Calculated properties

| formula | space group | system | functional | remark | result |
|---|---|---|---|---|---|
| clean Mo(110) | - | surface Mo atom (bonded to 10 Mo, and to N of the adsorbate; 0.1 Å above the adsorbate-free surface's top heavy atom) beside reacted SiMe3(NMe2) (split into C4H12NSi (on Mo) and CH3 (on Mo)), θ = 0.89 nm⁻² | PBEsol ΔSCF on r2SCAN+rVV10 geometries | its lab check passed, but had no case like this; other products may be lower | Mo 3d5/2 core-level binding energy (CLBE, Fermi-level reference, aligned to one measured peak) 227.77 eV; molybdenum 3d5/2 core-electron binding energy shift (ΔCEBE) from the same level in the substrate -0.12 eV |
| a-InGaZnO₄ cooled at a rate of 270 × 10¹² K/s | - | O atom (bonded to 2 In, 1 Ga and 1 Zn at 1.99 to 2.20 Å), sample 8, generated by quenching, no defect introduced | r²SCAN | such values missed their lab check; a learned potential made the glass | ¹⁷O quadrupole coupling C_Q (eQV_zz/h) -2.57 MHz; quadrupole asymmetry parameter η 0.35 |
| ruthenium | P6₃/mmc, hexagonal | isotropic in-plane tensile strain, (101̄0) orientation, out-of-plane lattice spacing optimized | r²SCAN | - | εzz at εxx = εyy = 0.8% -0.5 %; εzz at εxx = εyy = 2% -1.2 %; εzz at εxx = εyy = 4% -2.3 % |
| OH-terminated amorphous HfO₂ (6.7 OH nm⁻²) | - | reaction O-H* + Ru(tmm)(CO)3 → O-Ru(CO)3(tmm·H)* (Ru(tmm)(CO)3 = tricarbonyl(trimethylenemethane)ruthenium) at a full inhibitor layer of 3-hexyne (bound by hexyne + H* → C6H11*; 2.5 per nm²), 1.19 nm² supercell, gas pressure 10 Pa | transition-state theory on r2SCAN+rVV10 | not checked against measurements; one patch of a glass that a learned potential made; with estimated vibrations | Arrhenius activation energy of the reaction from the adsorbed state at 250 °C 2.61 eV; lg(A/s⁻¹) for the forward reaction of the adsorbed reactant, T = 250 °C 11.9; decadic logarithm of the rate coefficient in s⁻¹ for reaction out of the adsorbed state at 250 °C -13.2; log10 of the backward rate constant (s⁻¹) at 250 °C 0.8; log10(forward TOF / s⁻¹) at 250 °C, without the back reaction -21.7 |
| methylated a-SiO₂ representing SiOCH, with surface densities of 2.8 nm⁻² for Si-CH₃ and 1.4 nm⁻² for OH | - | octylphosphonic acid adsorbed, 2.90 nm² supercell, gas pressure 10 Pa | transition-state theory on HSE06-D3(BJ)//r2SCAN+rVV10 | not checked against measurements; one patch of a glass that a learned potential made; the slab may have a lower form | base-10 logarithm of the equilibrium fractional coverage of the intact adsorbate at 250 °C, without reactions -1.9 |
| Ir(111), with a quarter layer of O in fcc hollows (2×2) | - | C atom (bonded to 2 H and 2 C; 2.5 Å above the adsorbate-free surface's top heavy atom) of intact adsorbed Ru(EtCp)2, coverage 0.98 per nm² | r2SCAN ΔSCF on r2SCAN+rVV10 geometries | not checked against measurements; partly dissociated, with a bond stretched by over 18%; the hole is probably overscreened in this small cell | core-level C 1s binding-energy shift (relative to C bonded to 2 H and 2 C in gaseous Ru(EtCp)2, after adding the adsorbate-free surface's work function) 0.01 eV; final-state (screening) part of the C 1s shift (relative to C bonded to 2 H and 2 C in gaseous Ru(EtCp)2, after adding the adsorbate-free surface's work function) -1.47 eV |
| OH-terminated a-WO₃ (4.1 OH/nm²) as a model for tungsten native oxide | - | MoCl5 adsorbed on a full inhibitor layer of (dimethylamino)trimethylsilane (bound by SiMe3(NMe2) + H* → SiC3H9* + C2H7N; 2.7 per nm²), 1.46 nm² supercell, gas pressure 10 Pa | transition-state theory on optB88-vdW//r2SCAN+rVV10 | not checked against measurements; one patch of a glass that a learned potential made; with estimated vibrations | base-10 logarithm of the equilibrium fractional coverage of the intact adsorbate at 400 °C, without reactions -8.7 |
| gas-phase dissociative ionization e⁻ + PH(NMe2) → PH + NMe2⁺ + 2 e⁻ | - | - | ωB97M-V//ωB97X-D3(BJ) | not checked against measurements; a ground state's spin is unsure; the ion is taken intact, though it has a lower isomer | thermochemical reaction threshold ΔE(0 K) 11.81 eV |
| GaN(10-10), with one OH on each top Ga and one H on each top N | - | etch step *Ga + *OH + HCl(g) → *Ga-Cl + H2O(g) (HCl turning OH into H2O), 0.99 nm² cell | r2SCAN+rVV10 | the saddle covers only a later part of the step; so low a frequency is only rough | lower-bound value of the transition structure's imaginary frequency 89 cm⁻¹ |
| silicon | - | defect pair of substitutional C and H in an interstitial position (C_Si–Hᵢ), total magnetization (μB): 0 for q = +1, 1 for q = 0 | HISS | such values missed their lab check | reorganization energy in charge state +1, from the optimized geometry of charge state 0 0.12 eV; Huang–Rhys S of the final charge state +1 after a vertical transition at the geometry of charge state 0 4.0; energy of the effective phonon mode at charge +1, 1D configuration coordinate for the +1/0 transition 32 meV; reorganization energy in charge state 0, from the optimized geometry of charge state +1 0.10 eV; Huang–Rhys S of the final charge state 0 after a vertical transition at the geometry of charge state +1 3.4; energy of the effective phonon mode at charge 0, 1D configuration coordinate for the +1/0 transition 28 meV |
| reaction InH(NH₂)⁺(g) → In(NH₂)⁺(g) + H(g) | - | - | ωB97M-V//ωB97X-D3(BJ) | not checked against measurements; a structure keeps a stray imaginary mode | dissociation energy D_0 2.40 eV |
| amorphous mixed oxide of indium, gallium and zinc in the atomic proportions 1:1:4 | - | O atom (bonded to 1 Ga and 2 Zn at 1.80 to 1.96 Å), sample 3, generated by quenching, no defect introduced | HSE06 on r2SCAN geometries | such values missed their lab check; a learned potential made the glass | ¹⁷O quadrupole coupling C_Q (eQV_zz/h) 5.27 MHz |